Crystal	Case	Method	Remark	Ground-state q_Bader(Al) [e]	net Bader charge of the core-ionized aluminum atom, core-hole charge included [e]
amorphous Al2O3 with a surface OH density of 7.2 nm⁻²	surface Al atom (bonded to 4 O, and to N of the adsorbate; 1.7 Å below the adsorbate-free surface's top heavy atom) beside intact adsorbed ZrCp(NMe2)3, adsorbed at an areal density of 0.45/nm²	r2SCAN on r2SCAN+rVV10 geometries	one small patch, and a learned potential made the glass; the surface is metastable, as it has a lower form; at best metastable, as a reacted form is lower; a bond of the surface opens	2.50	2.89